SrCaI4 [P2/m], +2% biaxial strain in the (100) plane by r2SCAN+D3(BJ) -> volume 44.1 Å³/atom
LaLuCu$_{2}$O$_{4}$ [P$\bar{3}$m1, no. 164] by PBEsol -> bulk modulus 119 GPa
CdI2-type SiS2 [P-3m1] by B3LYP -> calculated smallest direct gap 3.442 eV
Sr2Ir2InSi [P4mm] by r2SCAN -> volume 24.4 Å³/atom
LaVO$_{4}$ [P4/nbm, no. 125], at 3 GPa by RS-DDH -> calculated smallest direct gap 4.573 eV
K2Ba2BiSb [P-4m2], 1 + 1 superlattice by r2SCAN+D4 -> calculated band gap 1.31 eV
Ba$_{2}$Mg$_{3}$Ge [R$\bar{3}$m, no. 166] by HSE06 -> volume 30.1 Å³/atom
AcSCl [F$\bar{4}$3m, no. 216], +1% (111) biaxial strain by HSE12 -> volume 29.2 Å³/atom